First-principles data

K6EuI8 in No. 225 by r2SCAN+rVV10 → principal EFG component Vzz at the K site 0.32 ×10²¹ V/m², EFG asymmetry parameter η at the K site 0.61, magnitude of CQ(K) 0.468 MHz, highest zero-field quadrupole resonance frequency of the K nuclei 0.248 MHz, principal EFG component Vzz at the Eu site 0.00 ×10²¹ V/m²
HfZr2NiAg2Al3 in No. 38 by r2SCAN meta-GGA → magnitude of CQ(Zr) 22.2 MHz, highest zero-field quadrupole resonance frequency of the Zr nuclei 6.18 MHz, principal EFG component Vzz at the Ni site -2.75 ×10²¹ V/m², EFG asymmetry parameter η at the Ni site 0.13, magnitude of CQ(Ni) 10.8 MHz, highest zero-field quadrupole resonance frequency of the Ni nuclei 5.41 MHz